Br1 H5 K2 Os1 (I4mm) / DFT-PBE (remark: not the ground state) / heat of formation: -0.21 eV atom⁻¹
P5 Sn1, two-dimensional structure / DFT-r2SCAN (remark: doubtful: it includes the strain energy of another functional's geometry) / heat of formation: 0.56 eV atom⁻¹
Br2 Ge3 I4 (P-3m1) / DFT (LDA) / heat of formation: -0.74 eV atom⁻¹
Au3 Fe3 O8 (R32) / AM05 (remark: doubtful: it includes the strain energy of another functional's geometry) / heat of formation: -0.45 eV atom⁻¹
Hf3 N8 Nb5 (Fmm2) / LAK (remark: doubtful: it includes the strain energy of another functional's geometry) / heat of formation: -1.40 eV atom⁻¹
hafnium silicate (HfSiO4) (P2) / BLYP (remark: doubtful: it includes the strain energy of another functional's geometry) / heat of formation: -3.19 eV atom⁻¹ [experiment: HfSiO4 (hafnon (zircon structure), I41/amd): formation enthalpy -2050.6 kJ/mol (298 K, drop solution calorimetry)]
Cd1 Mn1 S2 (Cm) / PET-OMat-S+D3(BJ) (machine-learned potential) / heat of formation: -0.68 eV atom⁻¹
In2Al3As2Sb3 (Cm) / PET-OMat-S (machine-learned potential) / heat of formation: -0.21 eV atom⁻¹
Ba2 O6 Sn1 Ti1 (P4mm), started as P4mm / SevenNet-0 (machine-learned potential) / heat of formation: -2.69 eV atom⁻¹
Ba3 O12 Pb2 Sr1 Zr2 (I4mm) / DFT-PBEsol / heat of formation: -2.55 eV atom⁻¹
Ba1 S3 Sn1 (Imma) / vdW-DF2 (remark: doubtful: it includes the strain energy of another functional's geometry) / heat of formation: -1.22 eV atom⁻¹
Bi1 Sb1 Se3 (C2/m) / r²SCAN+rVV10 (remark: doubtful: it includes the strain energy of another functional's geometry) / heat of formation: -0.32 eV atom⁻¹